Crystal; Case; Method; Remark; Quadrupole coupling eQVzz/h of ²⁷Al [MHz]; Net spin on the atom (in its Voronoi cell) [electrons]
alpha-Al2O3; interstitial N (N_i), charge +2, spin 1/2, about C1 symmetry, nucleus: Al with 6 O at 1.81 to 2.03 Å, 2.55 Å from the atom with the most spin; DD-PBE0 on HSE06 geometries; a lower, rearranged state exists; 4.10; 0.006